First-principles data

DFT (r2SCAN) run on trigonal Al3CuRh2 in P-3m1, #164 finished: mean density of states in a window of roughly ±0.2 eV centred on E_F = 0.444 states/eV per atom, unscreened plasma energy averaged over polarisation directions = 6.383 eV, intraband plasma frequency ω_p (E ∥ ab) = 6.409 eV, Drude plasma energy ħω_p along the c axis = 6.331 eV, ⟨ρλ⟩ (orientational average) = 8.811 10⁻¹⁶ Ω m², basal-plane ρλ = 8.839 10⁻¹⁶ Ω m²
DFT-PBEsol run on cubic AuCs in Fm-3m, #225 (remark: without LO-TO splitting) finished: highest Γ-point phonon frequency = 55 1/cm
DFT-PBEsol run on V2NbMo in P4/mmm, on the lattice of V2NbFe finished: mean density of states in a window of roughly ±0.2 eV centred on E_F = 1.081 states/eV per atom, average Fermi velocity = 4.686 10⁵ m/s
PET-OMat-S (machine-learned potential) run on Cs3LiMoWO8 in P3m1 finished: Hill-averaged shear modulus G_H = 5.92 GPa, Young's modulus (Voigt–Reuss–Hill average) = 15.93 GPa, elastic constant C11 = 37.44 GPa, elastic constant C12 = 18.35 GPa, elastic constant C13 = 7.06 GPa, elastic constant C33 = 23.73 GPa
hybrid DFT (HSE06) run on rhombohedral Al3Ga2In2As7 in R3m, #160 finished: calculated minimum vertical band gap = 1.104 eV
DFT-PBEsol run on cubic Rb3SeO4F in P-43m, #215 finished: Hill-averaged shear modulus G_H = 13.21 GPa, Young's modulus (Voigt–Reuss–Hill average) = 34.30 GPa, elastic constant C11 = 41.95 GPa, elastic constant C12 = 21.65 GPa, elastic constant C44 = 15.75 GPa
DFT-PBEsol run on trigonal MnCo4Fe in P3m1, #156 finished: bulk modulus K = 207 GPa
HSE06+D3 run on rhombohedral Y2SSe2 in R-3m, #166, lattice fixed to that of Bi2SSe2 (remark: without LO-TO splitting) finished: highest Γ-point phonon frequency = 264 1/cm
SCAN0 run on FrCsAt2 in P4/mmm, +0.8% biaxial strain in the (001) plane finished: calculated energy gap = 4.5 eV
r²SCAN+D3(BJ) run on β-GaS in P63/mmc, #194, under uniaxial strain of +2% in the [11-20] direction finished: lowest Γ-point phonon frequency excluding acoustic modes (imaginary reported as negative) = 21.22 1/cm
TASK run on tetragonal TaSiP in P4/nmm, #129, lattice fixed to that of TaSiAs finished: mean density of states in a window of roughly ±0.2 eV centred on E_F = 0.213 states/eV per atom
hybrid DFT (HSE06) run on IrRh2Zn in I-4m2 finished: mean density of states in a window of roughly ±0.2 eV centred on E_F = 0.497 states/eV per atom, average Fermi velocity = 4.734 10⁵ m/s